| formula | symmetry | system | functional | remark | Br–Ge stretching force constant for the nearest Ge atom [eV/Å²] | radial force constant k_r between Br and each of the 2nd to 4th closest neighbouring Ge atoms [eV/Å²] |
|---|---|---|---|---|---|---|
| diamond-cubic Ge | Fd-3m | Br on Ge's site, charge +1 | r2SCAN | rough, as its electronic state depends on the k-points; rough, as an atom is too loosely held to be harmonic | 0.8 | 0.5 |